Compound & Symmetry & Functional & Result \\
\hline
Ag5ScSr & I-4m2 & PET-OMat-S (machine-learned potential) & elastic tensor component C44 15.11 GPa; Poisson's ratio (Hill) 0.342; longitudinal wave velocity of the polycrystalline aggregate 3.454 km s⁻¹; isotropic aggregate V_S 1.692 km s⁻¹; θ_D from the mean sound velocity 202.3 K \\
ScKTe2 & P-3m1 & PET-OMAD-S (machine-learned potential) & elastic tensor component C44 19.76 GPa; Poisson's ratio (Hill) 0.240; longitudinal wave velocity of the polycrystalline aggregate 3.570 km s⁻¹; isotropic aggregate V_S 2.089 km s⁻¹; θ_D from the mean sound velocity 218.3 K \\
niobium digermanide & I4/mmm & PET-OMAD-S (machine-learned potential) & elastic tensor component C44 123.4 GPa; Poisson's ratio (Hill) 0.221; longitudinal wave velocity of the polycrystalline aggregate 5.660 km s⁻¹; isotropic aggregate V_S 3.387 km s⁻¹; θ_D from the mean sound velocity 443.1 K \\
Al4SbAsBi2 & I-4 & MACE-MPA-0 (machine-learned potential) & elastic tensor component C44 27.77 GPa; Poisson's ratio (Hill) 0.317; longitudinal wave velocity of the polycrystalline aggregate 3.961 km s⁻¹; isotropic aggregate V_S 2.050 km s⁻¹; θ_D from the mean sound velocity 220.9 K \\
BSi2As & I-42d & DFT (LDA) & elastic tensor component C44 106.0 GPa; Poisson's ratio (Hill) 0.202; empirical-model Hv 13.03 GPa; longitudinal wave velocity of the polycrystalline aggregate 7.888 km s⁻¹; isotropic aggregate V_S 4.818 km s⁻¹; θ_D from the mean sound velocity 630.7 K \\
Al3AsSb2 & P3m1 & PET-OMAD-S (machine-learned potential) & elastic tensor component C44 26.22 GPa; Poisson's ratio (Hill) 0.269; empirical-model Hv 4.470 GPa; longitudinal wave velocity of the polycrystalline aggregate 4.782 km s⁻¹; isotropic aggregate V_S 2.688 km s⁻¹; θ_D from the mean sound velocity 296.9 K \\
Zn4MgS4Se & R3m & PET-OMat-S (machine-learned potential) & elastic tensor component C44 24.08 GPa; Poisson's ratio (Hill) 0.301; longitudinal wave velocity of the polycrystalline aggregate 5.138 km s⁻¹; isotropic aggregate V_S 2.742 km s⁻¹; θ_D from the mean sound velocity 328.2 K \\
Ni2LaMgAs2 & P-3m1 & SevenNet-0 (machine-learned potential) & elastic tensor component C44 37.34 GPa; Poisson's ratio (Hill) 0.355; longitudinal wave velocity of the polycrystalline aggregate 4.667 km s⁻¹; isotropic aggregate V_S 2.210 km s⁻¹; θ_D from the mean sound velocity 282.8 K \\
Y2TeS & R3m & PET-MAD-S 1.6 (machine-learned potential) & elastic tensor component C44 58.18 GPa; Poisson's ratio (Hill) 0.246; longitudinal wave velocity of the polycrystalline aggregate 4.859 km s⁻¹; isotropic aggregate V_S 2.821 km s⁻¹; θ_D from the mean sound velocity 318.4 K \\
AlCa3N3 & P4/mmm & PET-MAD-S 1.6 (machine-learned potential) & elastic tensor component C44 36.33 GPa; Poisson's ratio (Hill) 0.260; longitudinal wave velocity of the polycrystalline aggregate 6.935 km s⁻¹; isotropic aggregate V_S 3.948 km s⁻¹; θ_D from the mean sound velocity 516.9 K \\
AlGa3La & I4mm & MACE-MPA-0 (machine-learned potential) & elastic tensor component C44 36.37 GPa; Poisson's ratio (Hill) 0.341; longitudinal wave velocity of the polycrystalline aggregate 3.897 km s⁻¹; isotropic aggregate V_S 1.913 km s⁻¹; θ_D from the mean sound velocity 232.9 K \\
In6N5As & P31m & DFT-PBEsol & elastic tensor component C44 38.97 GPa; Poisson's ratio (Hill) 0.327; empirical-model Hv 6.814 GPa; longitudinal wave velocity of the polycrystalline aggregate 5.095 km s⁻¹; isotropic aggregate V_S 2.586 km s⁻¹; θ_D from the mean sound velocity 334.9 K \\
Au4Ag3 & I4/mmm & EAM (force field) & elastic tensor component C44 46.06 GPa; Poisson's ratio (Hill) 0.386; longitudinal wave velocity of the polycrystalline aggregate 3.261 km s⁻¹; isotropic aggregate V_S 1.408 km s⁻¹; θ_D from the mean sound velocity 184.5 K \\
CdPb4Se2Te3 & R3m & PET-OMat-S (machine-learned potential) & elastic tensor component C44 15.28 GPa; Poisson's ratio (Hill) 0.356; longitudinal wave velocity of the polycrystalline aggregate 2.799 km s⁻¹; isotropic aggregate V_S 1.322 km s⁻¹; θ_D from the mean sound velocity 139.7 K \\
Sr2Al3Sn & R-3m & MACE-MPA-0 (machine-learned potential) & elastic tensor component C44 29.79 GPa; Poisson's ratio (Hill) 0.235; longitudinal wave velocity of the polycrystalline aggregate 4.467 km s⁻¹; isotropic aggregate V_S 2.631 km s⁻¹; θ_D from the mean sound velocity 297.0 K \\
In5As4Sb & R3m & DFT (LDA) & elastic tensor component C44 23.17 GPa; Poisson's ratio (Hill) 0.303; empirical-model Hv 3.846 GPa; longitudinal wave velocity of the polycrystalline aggregate 3.962 km s⁻¹; isotropic aggregate V_S 2.108 km s⁻¹; θ_D from the mean sound velocity 228.7 K \\